Q: What does HSE06 on r²SCAN+rVV10 geometries give for zinc blende AlN with Ca on 8.33% of the cation sites and V on 4.17% of the cation sites (stress-free, one quasi-random Al42Ca4V2N48 cell) (remark: not checked against measurements)?
A: The energy referenced to the wurtzite polymorph is 109.4 meV per formula unit.

Task: estimate the DFT-r2SCAN result for a Zn atom (neighbours O at 1.92, 1.94, 2.05 and 2.23 Å; nearest metal Zn at 2.90 Å; 2.14 Å from the defect) at an O vacancy (charge +1; the missing O was bonded to 1 In, 1 Ga and 1 Zn; nearest metals Ga at 1.9 Å, In at 2.1 Å, Zn at 2.1 Å, Zn at 3.4 Å and Ga at 3.5 Å) in amorphous InGaZnO_x (In/Ga/Zn molar ratio 1/2/1) (remark: a learned potential made the glass; this form is never the stable one in HSE06).
Answer: s-channel spin population in the atom's projector augmented-wave sphere 0.006 electrons, p-orbital spin population in the atom's PAW sphere 0.007 electrons and d-orbital spin population in the atom's PAW sphere 0.005 electrons

Q: What does r²SCAN+rVV10 give for an intralayer N interstitial in free-standing monolayer WSi2N4 (remark: the same atoms are lower as another defect; such values missed their lab check)?
A: The (1+/0) donor level above the valence band is -0.13 eV, the donor ionization energy (1+/0) is 2.37 eV, the ε(+1/0) − E_vac is -5.35 eV, the acceptor ionization energy (0/1-) is 0.83 eV, the (0/1-) acceptor level below the conduction band is 1.41 eV and the ε(0/-1) − E_vac is -4.38 eV.

Q: What does r²SCAN + Boltzmann transport with a constant relaxation time give for LaNi2Ge2 (I4/mmm, tetragonal) (r2SCAN-optimized geometry) (remark: this method missed its lab check on Hall coefficients for a constant mean free path)?
A: The ordinary Hall coefficient R0 at 295 K in a weak field parallel to a (negative for electron-like carriers) is 2.34 ×10⁻¹⁰ m³/C, the RH (ordinary, B → 0, B ∥ c, T = 295 K, negative if electron-like) is -1.28 ×10⁻¹⁰ m³/C and the ordinary Hall coefficient R0 in the weak-field limit at 295 K, averaged over directions (negative for electron-like carriers) is 1.13 ×10⁻¹⁰ m³/C.